{"compound": "Si(100)-(2×1), with one H on each dimer atom", "system": "reaction Si-H* + SiH3Me → Si-SiH2Me* + H2 (ligand exchange on a hydrogen-ended surface), 1.18 nm² cell", "method": "rev-vdW-DF2//r2SCAN+rVV10", "remark": "not checked against measurements", "adsorption energy before reaction (negative if bound) [eV]": -0.26, "reaction energy (from the separated reactants to the separated products) [eV]": -0.28}